Relaxed structures from a DFT study of S on Zn's site at the Zn core of the 30° Shockley partial in ZnS (F-43m)

They can include metastable forms and reference structures, such as a clean host or a free molecule. Learned potentials proposed many of the starting structures, and made any amorphous part.

The defect in the dipole's cell (S289Zn287, charge +2), relaxed in r2SCAN:
576
Lattice="20.4859 -18.6917 0.9476 19.2474 18.6917 -1.1336 0 0 15.2456" pbc="T T T"
Zn 12.674 9.681 -0.465
Zn 25.889 9.753 -0.523
S 12.702 12.028 -0.467
S 25.891 12.068 -0.488
S 21.535 5.833 -0.359
Zn 17.103 6.582 -0.362
Zn 23.71 6.64 -0.416
S 17.096 8.917 -0.4
S 23.702 8.958 -0.437
Zn 19.294 9.71 -0.392
S 19.317 12.043 -0.378
Zn 14.919 12.796 -0.394
Zn 21.513 12.843 -0.404
Zn 21.588 3.51 -0.279
S 21.564 15.175 -0.343
Zn 17.194 15.934 -0.31
S 24 -0.393 -0.083
Zn 19.594 0.384 -0.082
S 11.011 -0.574 0.01
S 17.427 -0.413 -0.036
Zn 13.09 0.37 -0.042
S 22.009 -3.499 0.097
Zn 17.57 -2.741 0.116
Zn 24.198 -2.731 0.092
S 15.391 -3.535 0.215
S 28.804 -3.387 0.214
Zn 15.445 -5.863 0.273
Zn 28.761 -5.781 0.298
S 13.263 -6.674 0.412
Zn 11.04 -2.838 0.381
Zn 8.845 -5.875 0.548
Zn 31.121 -2.682 0.512
S 8.842 -3.558 0.614
S 35.465 -3.556 0.616
Zn 4.514 -2.713 0.74
S 31.337 -0.417 0.684
S 37.829 -0.418 0.745
Zn 9.037 0.395 0.744
Zn 35.651 0.358 0.786
S 4.623 -0.378 0.86
Zn 2.446 0.415 0.913
S 35.759 2.696 0.977
S 9.313 2.698 1.141
Zn 4.825 3.535 1.074
Zn 31.542 3.483 1.109
S 31.389 5.785 1.195
Zn 7.108 6.634 1.22
Zn 11.567 3.399 1.424
S 11.555 5.763 1.399
Zn 26.992 6.69 1.369
S 13.777 8.898 1.449
S 27.004 8.992 1.372
Zn 24.806 12.862 1.429
S 29.043 2.78 1.533
S 24.827 5.868 1.493
Zn 13.766 6.55 1.49
Zn 20.416 6.607 1.546
S 20.405 8.936 1.512
Zn 15.984 9.681 1.503
Zn 22.595 9.738 1.474
S 16.015 12.022 1.513
S 22.612 12.065 1.494
Zn 18.219 12.815 1.531
S 16.094 2.692 1.604
S 22.701 2.723 1.641
Zn 18.286 3.481 1.635
Zn 24.844 3.559 1.591
S 18.226 5.812 1.551
S 18.277 15.151 1.591
Zn 20.48 15.959 1.572
S 20.706 -0.41 1.83
S 27.095 -0.203 1.842
Zn 16.291 0.371 1.849
Zn 22.857 0.405 1.802
S 14.109 -0.423 1.934
S 23.095 -15.942 2.013
S 18.686 -3.525 2.023
S 25.376 -3.419 2.039
Zn 20.869 -2.74 1.992
Zn 18.714 -15.183 2.051
S 18.766 -12.849 2.127
S 25.376 -12.817 2.102
Zn 20.971 -12.052 2.093
S 20.994 -9.713 2.121
Zn 23.199 -8.928 2.118
S 23.2 -6.578 2.091
Zn 18.746 -5.857 2.101
Zn 25.403 -5.808 2.121
Zn 27.617 -2.836 2.09
Zn 14.273 -2.749 2.109
S 28.931 0.754 2.106
Zn 14.375 -12.107 2.219
S 27.622 -9.706 2.176
Zn 16.574 -8.977 2.176
S 16.555 -6.648 2.169
S 29.858 -6.592 2.221
S 14.376 -9.787 2.265
Zn 29.841 -8.959 2.27
Zn 12.146 -5.873 2.311
S 12.099 -3.546 2.321
Zn 9.966 -8.956 2.397
S 9.949 -6.642 2.443
Zn 32.092 -5.879 2.382
S 32.145 -3.536 2.444
Zn 34.379 -2.775 2.526
Zn 7.805 -2.728 2.546
S 5.6 -3.503 2.629
Zn 32.369 0.302 2.616
S 7.947 -0.39 2.656
S 34.554 -0.437 2.688
Zn 38.905 0.39 2.666
S 1.351 -0.394 2.805
Zn 5.759 0.416 2.751
Zn 34.684 3.483 2.893
S 5.943 2.748 2.971
S 32.475 2.657 3.011
Zn 8.179 3.498 3.034
S 8.216 5.842 3.127
Zn 30.343 6.653 3.121
S 10.457 8.929 3.241
S 28.107 5.989 3.286
Zn 10.444 6.57 3.285
Zn 12.674 9.682 3.346
Zn 25.89 9.754 3.292
S 12.703 12.03 3.346
S 25.89 12.069 3.325
S 12.732 2.646 3.389
S 14.896 5.787 3.408
Zn 17.099 6.575 3.449
Zn 23.711 6.645 3.406
S 17.097 8.912 3.412
S 23.702 8.962 3.376
Zn 19.295 9.707 3.419
S 19.319 12.04 3.432
Zn 14.92 12.798 3.419
Zn 21.516 12.842 3.407
S 25.926 2.785 3.526
Zn 14.941 3.449 3.487
Zn 21.588 3.509 3.546
Zn 28.013 3.74 3.464
S 21.536 5.833 3.456
S 21.567 15.174 3.465
Zn 17.195 15.935 3.505
S 19.417 2.706 3.554
S 17.433 -0.417 3.747
Zn 19.599 0.383 3.724
S 23.905 -0.406 3.757
Zn 13.009 0.355 3.845
Zn 25.979 0.484 3.837
Zn 22 -15.162 3.922
S 21.998 -3.508 3.91
Zn 17.568 -2.744 3.919
Zn 24.186 -2.734 3.945
S 19.795 -15.966 3.95
S 22.066 -12.825 3.995
Zn 17.67 -12.075 4.038
Zn 24.275 -12.039 4.005
S 24.307 -9.695 4.027
Zn 19.879 -8.956 4.028
S 19.862 -6.62 4.009
S 26.532 -6.562 4.036
Zn 22.058 -5.846 3.994
S 15.39 -3.538 4.005
S 28.777 -3.419 4.034
S 15.465 -12.88 4.111
S 17.678 -9.744 4.076
Zn 26.517 -8.924 4.073
Zn 15.449 -5.864 4.075
Zn 28.754 -5.816 4.113
Zn 13.287 -8.985 4.173
S 13.266 -6.671 4.187
S 11.077 -9.731 4.285
Zn 11.03 -2.838 4.285
Zn 31.042 -2.747 4.334
Zn 8.845 -5.877 4.366
S 8.835 -3.561 4.441
S 35.465 -3.553 4.434
Zn 4.517 -2.71 4.546
S 11.023 -0.562 4.589
S 4.632 -0.374 4.64
S 31.226 -0.397 4.593
S 37.811 -0.417 4.566
Zn 8.951 0.414 4.63
Zn 35.634 0.367 4.606
Zn 2.452 0.414 4.707
Zn 29.219 0.665 4.704
S 35.756 2.701 4.789
Zn 4.831 3.533 4.876
Zn 31.469 3.583 4.917
S 9.291 2.716 4.958
S 31.447 5.883 5
Zn 7.11 6.627 5.029
S 29.253 2.885 5.2
Zn 11.555 3.399 5.242
S 11.552 5.764 5.21
Zn 26.992 6.712 5.223
S 26.999 9.009 5.199
Zn 24.803 12.856 5.243
S 24.825 5.883 5.319
Zn 13.764 6.55 5.3
S 13.777 8.898 5.259
S 20.407 8.937 5.325
Zn 15.985 9.681 5.313
Zn 22.597 9.737 5.289
S 16.018 12.022 5.324
S 22.609 12.063 5.306
Zn 18.223 12.816 5.342
S 16.107 2.697 5.414
Zn 18.294 3.489 5.448
Zn 24.827 3.575 5.43
S 18.23 5.817 5.362
Zn 20.42 6.61 5.36
S 18.285 15.153 5.402
Zn 20.489 15.963 5.382
S 22.69 2.724 5.472
S 27.343 -0.34 5.571
S 14.226 -0.438 5.725
S 20.682 -0.406 5.662
Zn 16.367 0.379 5.654
Zn 22.833 0.403 5.668
S 23.099 -15.943 5.819
S 18.679 -3.516 5.835
S 25.362 -3.469 5.848
Zn 20.865 -2.736 5.807
Zn 18.712 -15.182 5.861
S 18.763 -12.849 5.936
S 25.377 -12.819 5.908
Zn 20.968 -12.055 5.904
S 20.989 -9.718 5.931
Zn 23.193 -8.938 5.932
S 23.192 -6.593 5.902
Zn 18.747 -5.847 5.914
Zn 25.396 -5.826 5.936
Zn 14.299 -2.762 5.921
Zn 27.566 -2.704 5.882
Zn 14.411 -12.054 6.028
S 27.622 -9.711 5.985
Zn 16.586 -8.954 5.988
S 16.554 -6.628 5.982
S 29.858 -6.598 6.034
S 14.387 -9.738 6.076
Zn 29.84 -8.965 6.082
Zn 12.173 -5.951 6.118
S 12.166 -3.655 6.127
Zn 9.966 -8.962 6.209
Zn 32.09 -5.878 6.19
S 9.954 -6.651 6.254
S 32.131 -3.523 6.251
Zn 34.371 -2.771 6.336
S 5.582 -3.511 6.441
Zn 7.776 -2.72 6.36
S 7.82 -0.387 6.49
S 34.501 -0.426 6.496
Zn 32.355 0.415 6.511
Zn 38.915 0.39 6.472
S 1.365 -0.39 6.613
Zn 5.677 0.432 6.573
Zn 34.702 3.51 6.703
S 32.489 2.728 6.808
S 5.928 2.758 6.787
Zn 8.169 3.499 6.856
S 8.213 5.842 6.943
Zn 30.346 6.661 6.922
Zn 28.121 3.624 7.12
S 28.135 5.919 7.087
Zn 10.442 6.568 7.098
S 10.456 8.928 7.054
Zn 25.89 9.763 7.12
S 25.893 12.076 7.142
S 12.755 2.666 7.193
S 14.902 5.799 7.218
Zn 23.71 6.65 7.23
S 17.099 8.916 7.222
S 23.702 8.967 7.195
Zn 12.673 9.683 7.155
Zn 19.297 9.709 7.231
S 12.702 12.034 7.153
S 19.321 12.042 7.244
Zn 14.921 12.798 7.226
Zn 21.517 12.843 7.219
S 25.996 2.756 7.295
Zn 14.956 3.465 7.293
S 21.535 5.839 7.274
Zn 17.104 6.581 7.26
S 21.57 15.174 7.278
Zn 17.196 15.936 7.31
S 19.414 2.711 7.374
Zn 21.583 3.516 7.37
S 24.029 -0.39 7.542
Zn 26.172 0.446 7.477
S 11.012 -0.572 7.63
S 17.425 -0.41 7.595
Zn 13.09 0.372 7.581
Zn 19.592 0.388 7.564
Zn 22.004 -15.164 7.73
S 22.009 -3.497 7.719
Zn 17.573 -2.737 7.741
Zn 24.202 -2.729 7.738
S 19.797 -15.965 7.758
S 22.067 -12.828 7.805
Zn 24.277 -12.047 7.816
S 24.306 -9.702 7.838
Zn 19.886 -8.948 7.839
S 19.868 -6.613 7.818
S 26.53 -6.575 7.848
Zn 22.064 -5.837 7.802
S 15.394 -3.529 7.838
S 28.756 -3.424 7.822
S 15.482 -12.857 7.92
Zn 17.684 -12.063 7.851
S 17.686 -9.733 7.885
Zn 26.517 -8.933 7.884
Zn 15.45 -5.856 7.895
Zn 28.744 -5.808 7.919
Zn 13.289 -8.975 7.999
S 13.267 -6.661 8.034
Zn 11.041 -2.836 8.004
S 11.078 -9.723 8.102
Zn 31.007 -2.769 8.147
Zn 8.848 -5.871 8.172
S 8.844 -3.554 8.237
S 35.463 -3.55 8.237
Zn 4.519 -2.714 8.363
S 31.206 -0.401 8.415
S 37.804 -0.414 8.364
Zn 9.039 0.395 8.367
Zn 35.629 0.376 8.401
S 4.628 -0.378 8.481
Zn 2.454 0.415 8.53
S 35.761 2.708 8.597
Zn 4.828 3.534 8.695
Zn 31.479 3.586 8.732
S 9.312 2.699 8.764
S 31.447 5.885 8.81
Zn 7.108 6.63 8.843
Zn 29.276 0.612 8.914
S 29.263 2.86 9.002
Zn 11.566 3.399 9.046
S 11.554 5.764 9.022
Zn 27.019 6.676 9.007
S 27.011 8.984 9.006
S 24.845 5.86 9.119
Zn 13.764 6.55 9.111
S 13.777 8.897 9.068
S 20.405 8.941 9.139
Zn 15.984 9.68 9.123
Zn 22.594 9.744 9.103
S 16.018 12.021 9.13
S 22.612 12.07 9.12
Zn 24.808 12.863 9.061
S 16.09 2.694 9.229
Zn 24.88 3.545 9.197
S 18.224 5.816 9.176
Zn 20.413 6.613 9.174
Zn 18.222 12.814 9.151
S 18.283 15.151 9.207
Zn 20.486 15.96 9.191
S 22.726 2.722 9.269
Zn 18.28 3.486 9.262
S 27.326 -0.382 9.413
Zn 22.904 0.4 9.437
S 20.738 -0.4 9.461
Zn 16.288 0.373 9.477
S 23.098 -15.942 9.632
S 18.695 -3.514 9.646
Zn 20.88 -2.732 9.616
S 14.107 -0.42 9.559
Zn 18.718 -15.177 9.67
S 18.769 -12.845 9.749
S 25.376 -12.819 9.723
Zn 20.973 -12.053 9.716
S 20.991 -9.716 9.744
Zn 23.195 -8.938 9.741
S 23.19 -6.594 9.713
Zn 18.756 -5.845 9.724
Zn 25.395 -5.832 9.745
S 25.363 -3.478 9.657
Zn 14.275 -2.747 9.733
Zn 27.579 -2.747 9.701
Zn 14.414 -12.059 9.838
S 27.622 -9.711 9.798
Zn 16.593 -8.954 9.799
S 16.565 -6.629 9.792
S 29.855 -6.596 9.842
S 14.397 -9.746 9.887
Zn 29.839 -8.963 9.893
Zn 12.148 -5.868 9.935
S 12.099 -3.542 9.945
Zn 9.97 -8.952 10.021
Zn 32.088 -5.881 10
S 9.951 -6.638 10.068
S 32.13 -3.526 10.051
Zn 34.373 -2.775 10.144
Zn 7.807 -2.729 10.171
S 5.601 -3.502 10.255
S 7.948 -0.391 10.28
S 34.517 -0.427 10.297
Zn 32.38 0.415 10.337
Zn 38.919 0.395 10.268
S 1.359 -0.394 10.419
Zn 5.762 0.416 10.374
Zn 34.71 3.514 10.513
S 5.943 2.748 10.595
S 32.496 2.729 10.621
Zn 8.178 3.498 10.658
Zn 30.35 6.658 10.731
S 8.215 5.842 10.752
Zn 28.133 3.611 10.923
S 28.143 5.903 10.901
Zn 10.443 6.57 10.909
S 10.455 8.93 10.866
Zn 25.898 9.742 10.923
S 12.729 2.646 11.012
S 14.893 5.789 11.031
Zn 23.718 6.643 11.018
S 17.093 8.914 11.034
S 23.705 8.96 11
Zn 12.673 9.679 10.965
Zn 19.291 9.71 11.043
S 12.704 12.027 10.959
S 25.893 12.059 10.954
Zn 14.922 12.794 11.034
Zn 21.513 12.845 11.031
S 26.006 2.746 11.103
Zn 14.937 3.45 11.111
S 21.54 5.835 11.077
Zn 17.095 6.578 11.073
S 19.317 12.043 11.056
S 21.566 15.177 11.089
Zn 17.201 15.933 11.118
S 19.42 2.71 11.175
Zn 21.592 3.511 11.155
Zn 19.608 0.386 11.341
Zn 26.171 0.436 11.296
S 17.441 -0.412 11.37
S 24.03 -0.395 11.358
Zn 22.005 -15.161 11.542
S 22.011 -3.498 11.533
Zn 17.572 -2.74 11.542
Zn 24.206 -2.734 11.544
Zn 13.005 0.354 11.469
S 19.8 -15.962 11.567
S 22.068 -12.825 11.618
Zn 24.276 -12.042 11.629
S 19.868 -6.612 11.633
Zn 22.065 -5.838 11.614
S 15.394 -3.533 11.629
S 28.763 -3.431 11.648
S 15.483 -12.854 11.735
Zn 17.686 -12.061 11.664
S 17.687 -9.732 11.7
S 24.307 -9.699 11.65
Zn 19.887 -8.947 11.652
Zn 26.518 -8.932 11.697
S 26.531 -6.576 11.661
Zn 15.452 -5.86 11.698
Zn 28.748 -5.813 11.733
Zn 13.289 -8.979 11.795
S 13.267 -6.665 11.811
S 11.078 -9.726 11.912
Zn 11.029 -2.839 11.911
Zn 8.846 -5.881 11.993
S 35.472 -3.557 12.037
Zn 31.022 -2.78 11.961
S 8.834 -3.564 12.067
Zn 4.516 -2.708 12.17
S 11.021 -0.563 12.218
S 31.232 -0.419 12.217
S 37.842 -0.419 12.164
Zn 35.68 0.38 12.186
S 4.633 -0.372 12.262
Zn 2.453 0.416 12.327
Zn 8.95 0.414 12.254
S 35.771 2.709 12.403
Zn 4.831 3.533 12.5
S 9.29 2.715 12.582
Zn 31.491 3.582 12.55
S 31.446 5.879 12.623
Zn 7.111 6.629 12.654
S 29.273 2.834 12.826
S 11.551 5.764 12.834
Zn 27.022 6.654 12.819
S 27.009 8.962 12.82
Zn 29.335 0.578 12.854
Zn 11.553 3.399 12.866
S 24.837 5.867 12.922
Zn 13.762 6.551 12.924
S 13.775 8.898 12.881
S 20.404 8.938 12.947
Zn 15.983 9.682 12.936
Zn 22.594 9.737 12.909
S 16.015 12.023 12.945
S 22.606 12.062 12.929
Zn 24.8 12.856 12.864
S 16.106 2.697 13.035
Zn 24.846 3.56 12.967
S 18.228 5.819 12.984
Zn 20.417 6.611 12.977
Zn 18.219 12.817 12.964
S 18.281 15.154 13.023
Zn 20.486 15.964 13.005
S 22.707 2.719 13.069
Zn 18.292 3.491 13.065
S 27.338 -0.383 13.234
Zn 22.872 0.396 13.23
S 14.225 -0.439 13.348
S 20.711 -0.403 13.269
Zn 16.366 0.379 13.273
S 23.099 -15.942 13.443
Zn 20.871 -2.734 13.424
Zn 18.725 -15.176 13.482
S 25.378 -12.818 13.533
Zn 20.973 -12.052 13.529
S 23.193 -6.593 13.526
Zn 18.749 -5.845 13.536
S 18.684 -3.512 13.458
S 25.367 -3.476 13.468
Zn 14.298 -2.764 13.544
Zn 27.584 -2.751 13.528
S 18.769 -12.845 13.563
S 20.992 -9.716 13.556
S 27.622 -9.71 13.613
Zn 16.586 -8.953 13.611
Zn 23.196 -8.937 13.554
S 16.555 -6.626 13.605
Zn 25.397 -5.831 13.556
Zn 14.412 -12.054 13.651
S 14.387 -9.739 13.7
Zn 29.839 -8.96 13.708
S 29.857 -6.594 13.659
Zn 12.17 -5.956 13.744
Zn 9.966 -8.974 13.835
Zn 32.095 -5.89 13.81
S 12.165 -3.659 13.751
S 9.953 -6.662 13.881
S 32.152 -3.549 13.851
Zn 34.386 -2.782 13.948
Zn 7.773 -2.721 13.984
S 5.58 -3.511 14.064
S 7.817 -0.388 14.114
S 34.624 -0.447 14.073
Zn 38.92 0.39 14.091
S 1.37 -0.39 14.234
Zn 32.484 0.336 14.151
Zn 5.674 0.432 14.198
Zn 34.714 3.502 14.324
S 32.51 2.688 14.413
S 5.926 2.758 14.412
Zn 8.168 3.499 14.481
Zn 30.344 6.635 14.543
S 8.213 5.842 14.568
Zn 28.072 3.577 14.668
S 28.138 5.865 14.731
Zn 10.442 6.569 14.722
S 10.456 8.928 14.678
S 12.755 2.665 14.816
S 14.901 5.799 14.841
S 25.944 2.785 14.9
Zn 14.956 3.464 14.916
Zn 26.096 0.5 14.982
S 19.417 2.708 14.987
S 19.799 -15.965 15.383
Zn 22.005 -15.163 15.355
S 22.07 -12.825 15.43
Zn 24.279 -12.041 15.44
S 19.867 -6.615 15.441
Zn 22.063 -5.839 15.423
S 15.473 -12.866 15.546
Zn 17.679 -12.067 15.477
S 17.682 -9.737 15.509
S 24.311 -9.694 15.462
Zn 19.883 -8.95 15.463
Zn 26.521 -8.918 15.51
S 26.54 -6.555 15.475
Zn 13.283 -8.989 15.624
S 11.073 -9.75 15.731
